Calculated properties

Crystal; Space group; System; Theory; Remark; ΔH_f [eV/atom]
TiTaIrRu5; Pmm2, #25; -; HSE06; -; -0.35
Au8In3Sn; R3m, #160; -; r2SCAN+SOC; -; -0.03
BaYGe2; Cmcm; -; r2SCAN; -; -0.78
Cs2NbBr2I4; I4/mmm, #139; -; vdW-DF3-opt2; -; -1.43
Ca3TiAl2O9; P-3m1, #164; -; LDA; doubtful: it includes the strain energy of another functional's geometry; -3.18
ZrIrSi; P2_1/m, #11; -; PBEsol; -; -1.14
Sc5TiZn6; Immm, #71; -; HSE06; -; -0.37
Mg2HgZnS4; R3m, #160; ordered R3m structure with 10% unlike-atom pairs; r2SCAN; -; -1.10
Fe2PtAgNi4; P4/mmm; -; PBEsol; -; 0.03
ZrFePt4; F-43m; -; GAM; -; -0.27
SrAuIn; Pnma, #62; -; PBEsol; -; -0.67
SnTeS4; P2/m, #10; -; r2SCAN+D3(BJ); -; -0.26